HfNbSnS$_6$ (space group P312) was studied in WC, where its density of states within about 0.2 eV of the Fermi level equals 0.245 states/eV per atom. A free-standing 2D crystal of TaMoSe$_4$ (space group Pmma) (thickness of 4 layers) was studied in OFR2, where its density of states within about 0.2 eV of the Fermi level equals 0.572 states/eV per atom. the TiAgAl$_2$(100) surface (space group I$\bar{4}$m2) (thickness t = 5.8 Å) was studied in WC, where its density of states within about 0.2 eV of the Fermi level equals 0.978 states/eV per atom. The (100) surface of LaNbMnGe2 (space group I-4m2) (8.1 Å film) was studied in PBEsol, where its density of states within about 0.2 eV of the Fermi level equals 0.784 states/eV per atom, its spin polarisation near the Fermi level equals 10.17 % and its largest spin moment on one atom equals 3.122 μB. NdZnAsO (space group P4/nmm) was studied in r2SCAN, where its density of states within about 0.2 eV of the Fermi level equals 1.648 states/eV per atom, its spin polarisation near the Fermi level equals 94.40 % and its largest spin moment on one atom equals 2.783 μB. the Mg$_6$PtGa$_2$(10$\bar{1}$0) surface (space group P$\bar{6}$2m) (thickness t = 20.1 Å) was studied in PBEsol, where its density of states within about 0.2 eV of the Fermi level equals 0.412 states/eV per atom. A (111) thin film of vanadium (with a thickness of about 8 Å) was studied in HISS, where its density of states within about 0.2 eV of the Fermi level equals 0.509 states/eV per atom. HgZnSeTe (space group Pmn21) was studied in TM, where its density of states within about 0.2 eV of the Fermi level equals 0.023 states/eV per atom. Within r2SCAN+SOC, the Ta$_2$W$_3$Mo$_2$(10$\bar{1}$1) surface (space group R$\bar{3}$m) (thickness t = 11.4 Å) is found to have a density of states within about 0.2 eV of the Fermi level of 0.650 states/eV per atom. A free-standing 2D crystal of Ni$_3$GaTe$_2$ (space group P6$_3$/mmc) (thickness 1 layer) was studied in r2SCAN+D3(BJ), where its density of states within about 0.2 eV of the Fermi level equals 0.573 states/eV per atom. Within r2SCAN+SOC, Ca2YAu2AgIn3 (space group Amm2) (remark: doubtful) is found to have a density of states within about 0.2 eV of the Fermi level of 0.480 states/eV per atom. the Ti$_2$TaGe(110) surface (space group P4/mmm) (thickness t = 9.4 Å) was studied in HSE12+SOC, where its density of states within about 0.2 eV of the Fermi level equals 0.479 states/eV per atom. Within MGGAC, the Mg$_3$IrGa$_3$Ge$_2$(10$\bar{1}$0) surface (space group P$\bar{6}$2m) (thickness t = 11.8 Å) (remark: doubtful) is found to have a density of states within about 0.2 eV of the Fermi level of 0.315 states/eV per atom. Within r2SCAN, a (110) thin film of VRu (~8 Å thick, outermost Ru replaced by Fe) (remark: doubtful) is found to have a density of states within about 0.2 eV of the Fermi level of 0.901 states/eV per atom, a spin polarisation near the Fermi level of 54.67 % and a largest spin moment on one atom of 2.340 μB. Hf$_5$Mn$_4$Ga (space group P4/mmm) was studied in r2SCAN, where its density of states within about 0.2 eV of the Fermi level equals 1.139 states/eV per atom, its spin polarisation near the Fermi level equals -59.20 % and its largest spin moment on one atom equals 3.282 μB. Within HSE06, the YZn$_2$Ga$_2$(100) surface (space group P4/nmm) (thickness t = 6.1 Å) (remark: doubtful: the cells may differ in a second way, such as a distortion that only some of them made, so their differences needn't come from the stated change) is found to have a density of states within about 0.2 eV of the Fermi level of 0.248 states/eV per atom. Within r2SCAN+rVV10, the CrRh$_5$(10$\bar{1}$0) surface (space group P$\bar{6}$2m) (thickness t = 12.0 Å) is found to have a density of states within about 0.2 eV of the Fermi level of 1.362 states/eV per atom. Within r2SCAN+SOC, the Ag$_6$Al(11$\bar{2}$0) surface (space group R$\bar{3}$) (thickness t = 7.6 Å) is found to have a density of states within about 0.2 eV of the Fermi level of 0.353 states/eV per atom. Within PBEsol, the (11-20) surface of MnFe2Ni (space group P-6m2) (6.1 Å film) (remark: doubtful) is found to have a density of states within about 0.2 eV of the Fermi level of 1.220 states/eV per atom, a spin polarisation near the Fermi level of -15.07 % and a largest spin moment on one atom of 2.707 μB. Within HISS, the HfNb$_6$Mo$_2$(001) surface (space group C2/m) (thickness t = 9.3 Å) is found to have a density of states within about 0.2 eV of the Fermi level of 0.644 states/eV per atom. the CrIr$_2$Pd(10$\bar{1}$0) surface (space group R$\bar{3}$m) (thickness t = 7.7 Å) was studied in r2SCAN, where its density of states within about 0.2 eV of the Fermi level equals 0.918 states/eV per atom. the Sr$_3$In$_4$Ga$_2$(010) surface (space group C2/m) (thickness t = 9.7 Å) was studied in r2SCAN, where its density of states within about 0.2 eV of the Fermi level equals 0.605 states/eV per atom. Within HISS, a (001) film of HfZr2Rh3 (about 15 Å thick (on the ordered crystal's own axes)) is found to have a density of states within about 0.2 eV of the Fermi level of 0.322 states/eV per atom. The (101) surface of rutile WO2 (space group P42/mnm) (7.1 Å film) was studied in r2SCAN+SOC, where its density of states within about 0.2 eV of the Fermi level equals 0.281 states/eV per atom.